Calculated properties

crystal & space group & method & remark & result \\
\hline
Zr2Si & P-62m & optB88-vdW & - & density of states within about 0.2 eV of the Fermi level 0.835 states/eV per atom \\
TaCoAl & No. 74 & HSE & - & density of states within about 0.2 eV of the Fermi level 0.585 states/eV per atom \\
Zr$_{2}$N$_{2}$Se & No. 194 & HISS & without LO-TO splitting & highest zone-center phonon frequency 698 cm⁻¹ \\
Hf3S3Se2Te & R3 & rVV10 & without LO-TO splitting & highest zone-center phonon frequency 282 cm⁻¹ \\